Simulation summary

methyl-terminated amorphous SiO2 with residual OH (2.8 Si-CH3 and 1.4 OH per nm²), a model of SiOCH, reaction aniline → NHPh* + H* (by N-H scission, opening one of the surface's Si-O bonds), 1.45 nm² cell / r2SCAN+rVV10 (remark: one patch of a glass that a learned potential made; the slab may have a lower form) / Bader charge on the reacting Si atom in the transition state 3.32 e / Bader charge on the reacting O atom in the transition state -1.56 e / Bader charge on the reacting N atom in the transition state -1.49 e / Bader charge on the reacting H atom in the transition state 0.61 e
transition state of the gas-phase reaction Hf(CH3O)3Cp + cyclo[CH2SiH2CH2SiH2] → Hf(CH2SiH2CH2SiH2OCH3)(CH3O)2Cp, singlet path; second reactant: a molecular model of a carbosilane ring of two Si; surface modeled: a low-k organosilicate / ωB97X-D3(BJ) / d(Hf–O) of the breaking bond 2.17 Å / MBO(Hf–O) for the breaking bond 0.46 / d(Si–C) of the breaking bond 2.10 Å / MBO(Si–C) for the breaking bond 0.70 / d(Hf–C) of the forming bond 2.47 Å / forming-bond Hf-C Mayer BO 0.50
Mo self-diffusion along the Σ3 (112)[1-10] symmetric tilt grain boundary in bcc Mo / DFT (r2SCAN) (remark: this method missed its lab check) / E_f(V_Mo) 2.70 eV / formation energy of the Mo self-interstitial atom (SIA) 5.24 eV
bare m-HfO2(001) surface, ordered monolayer of the carboxylic acid C19H38O2 (R-COOH → RCOO* + H*, R = octadecyl, H* on a surface anion) / r2SCAN+rVV10 on rev-vdW-DF2 geometries (remark: this kind of calculation missed its lab check; at one density or more, includes a rearrangement of the surface) / molecular surface concentration (2.53 or 3.79, whichever has the lower energy per molecule) 2.53 molecules/nm²